GW (G0W0@PBE) gives BiKF4 [R-3m] a calculated minimum vertical band gap of 7.298 eV. GGA-PBE predicts that trilithium arsenide (Li3As) [Fm-3m] has a calculated minimum vertical band gap of 2.351 eV. PBE0 predicts that Al3SbAs2 [P3m1] (with the lattice vectors of Ga3SbAs2) has a calculated minimum vertical band gap of 1.947 eV. LDA gives a sheet of MoWS4 a calculated minimum vertical band gap of 1.809 eV. HSE06@PBE gives Ba2BiTaS6 [Fm-3m] a calculated minimum vertical band gap of 2.185 eV. WC predicts that GeSiO4 [P-421m] (+0.5% uniaxial strain along [001]) has a calculated minimum vertical band gap of 2.888 eV. PBE+D3(BJ) gives PtZrS4 [P2/m] a calculated minimum vertical band gap of 0.817 eV. LAK gives HgZnCd2Mg2Te6 [C2] (+0.5% isotropic strain within the (100) plane) a calculated minimum vertical band gap of 1.463 eV. GGA-PBEsol predicts that BeLiP [P4/nmm] has a calculated minimum vertical band gap of 1.519 eV. HSE06@PBE gives NbTaO5 [Cm] a calculated minimum vertical band gap of 4.833 eV. GW (G0W0@PBE) predicts that Al2AsSb [R3m] has a calculated minimum vertical band gap of 1.283 eV. HSEsol predicts that TiGe [F-43m] (remark: doubtful: the step to a band edge, which was taken from another method's bands, may not hold here) has a calculated minimum vertical band gap of 0.696 eV.